Simulation summary

[HSE06 ΔSCF on r2SCAN+rVV10 geometries] fluorinated ZnO(10-10) (wurtzite) with F at 11.9 per nm², surface Zn atom (bonded to 2 O and F, and to 2 Cl of the adsorbate; 1.5 Å below the adsorbate-free surface's top heavy atom) beside reacted ZrCl4 (split into Cl3F2Zr (with F2 from the slab, on O and Zn) and Cl (on Zn)), adsorbate coverage of 0.75 per nm² (remark: its lab check passed, but had no case like this; the surface is metastable, as it has a lower form; other products may be lower): Zn 2p3/2 binding energy shift relative to the substrate peak = 1.01 eV